amorphous InGaZnO4 of low density (4.75 g/cm³), In atom (with a share of the trapped electrons; neighbours O at 2.28 and 2.30 Å; nearest metal Zn at 3.41 Å; 3.56 Å from the defect) at interstitial H (charge -1; as a hydroxyl; nearest metals Ga at 2.3 Å, In at 2.6 Å, Zn at 3.0 Å, Ga at 3.1 Å and In at 3.1 Å)
functional: LAK ΔSCF on r2SCAN geometries
remark: not checked against measurements; a learned potential made the glass; metals trap two of the electrons, and in HSE06 such forms are almost never as stable as charge +1; without the cell's charged background, about 0.2 eV higher per unit of positive charge
In 3d BE shift vs. mean In BE of the defect-free film: -0.14 eV